First-principles data

We ran r2SCAN on a neutral Ca antisite on the La site (Ca_La) in BaCa2LaAg4 (space group R-3m) (supercell of 32 atoms) and found that its electronic DOS in a window of about ±0.4 eV centered on the Fermi energy is 0.681 states/eV per atom.
When Nb2TaMo2W4 (space group C2/m) is calculated with HSE06, the electronic DOS in a window of about ±0.4 eV centered on the Fermi energy is 0.392 states/eV per atom.
When Ta8V (space group I4/mmm) is calculated with HISS, the electronic DOS in a window of about ±0.4 eV centered on the Fermi energy is 1.116 states/eV per atom.
When a Cu substitutional on Cd (Cu_Cd) in rock-salt CdO (1 out of 16) is calculated with PBEsol, the electronic DOS in a window of about ±0.4 eV centered on the Fermi energy is 0.099 states/eV per atom, the DOS spin polarization near E_F is 24.85 %, the net magnetic moment of the simulation cell (spin only) is 0.865 μB and the maximum site-projected spin moment is 0.472 μB.
We ran r2SCAN on neutral C in an interstitial position (C_i) in MgAg8Sn2 (space group P-1) (supercell of 33 atoms) and found that its electronic DOS in a window of about ±0.4 eV centered on the Fermi energy is 0.276 states/eV per atom.
When a Br substitutional on Te (Br_Te) in Hf6NiTe2 (space group P31m) (1 out of 6) is calculated with HSE06, the electronic DOS in a window of about ±0.4 eV centered on the Fermi energy is 0.517 states/eV per atom.
We ran HISS on CrPt6Sb (space group P4/mmm) and found that its electronic DOS in a window of about ±0.4 eV centered on the Fermi energy is 0.239 states/eV per atom, its DOS spin polarization near E_F is -30.02 % and its maximum site-projected spin moment is 3.486 μB.
We ran r2SCAN on Cu2AgIn2Sn (space group P-4m2) and found that its electronic DOS in a window of about ±0.4 eV centered on the Fermi energy is 0.330 states/eV per atom.
We ran MS-PBEl on a neutral W vacancy in W2Si (space group I4/mcm) (24-atom cell) and found that its electronic DOS in a window of about ±0.4 eV centered on the Fermi energy is 0.562 states/eV per atom.
When an Au substitutional on Zn (Au_Zn) in BaIrNiZn (space group R3m) (1 out of 8) is calculated with r2SCAN+rVV10, the electronic DOS in a window of about ±0.4 eV centered on the Fermi energy is 0.617 states/eV per atom.
When a neutral Ni antisite on the P site (Ni_P) (5-fold site) in Ca2Ni3P4 (space group P-4m2) (supercell of 36 atoms) is calculated with HSE06, the electronic DOS in a window of about ±0.4 eV centered on the Fermi energy is 0.362 states/eV per atom.
When a Sb substitutional on Si (Sb_Si) in Cr3Si (space group Pm-3n) (1 out of 8) is calculated with HLE17, the electronic DOS in a window of about ±0.4 eV centered on the Fermi energy is 0.823 states/eV per atom.
We ran r2SCAN on FeSc2SiGe (space group Imm2) and found that its electronic DOS in a window of about ±0.4 eV centered on the Fermi energy is 0.614 states/eV per atom and its excess enthalpy over a mechanical mixture of Immm FeSc2Si2 and Immm FeSc2Ge2 is 32.56 meV per atom.
We ran BEEF-vdW on Sc9In3N2 (space group P-3m1) and found that its electronic DOS in a window of about ±0.4 eV centered on the Fermi energy is 0.840 states/eV per atom.
When a neutral Sn antisite on the Al site (Sn_Al) (4-fold site) in BaAl2Sn2 (space group P4/nmm) (supercell of 30 atoms) is calculated with HSE06, the electronic DOS in a window of about ±0.4 eV centered on the Fermi energy is 0.308 states/eV per atom.
When La2Cu8AlIn (space group Immm) is calculated with WC, the electronic DOS in a window of about ±0.4 eV centered on the Fermi energy is 0.532 states/eV per atom.